Simulation summary

We ran LDA on cubic WRh3 (space group Pm-3m) and found that its calculated electronic band gap is 0.0 eV.
We ran DD-RSH-CAM on orthorhombic ordered BaS0.2Se0.8 (space group Immm) (uniaxially strained by +0.8% along [010]) and found that its calculated electronic band gap is 3.5 eV.
We ran GAM on trigonal TiV2Rh9 (space group P-3m1) and found that its calculated electronic band gap is 0.0 eV.
When trigonal NaCaLaBr6 (space group P3) is calculated with evGW@r²SCAN, the calculated electronic band gap is 7.1 eV.